Calculated properties

HSE06+D3(BJ) run on InGa3Te2Se2 (No. 156) finished: computed VBM–CBM gap = 0.56 eV